Formula & Space group & Method & Remark & Formation enthalpy [eV per atom] \\
\hline
Ba$_4$PO & P2/m & optB86b-vdW & doubtful: it includes the strain energy of another functional's geometry & -1.3 \\
lanthanum silver cadmium arsenide (LaAgCdAs$_2$) & P3m1 & SCAN & - & -0.8 \\